First-principles data

Crystal	Space group	Method	Bulk modulus [GPa]
ZnMoN₂	P6₃mc, hexagonal	r²SCAN	256
SrFe4Al8	I4/mmm	r²SCAN	96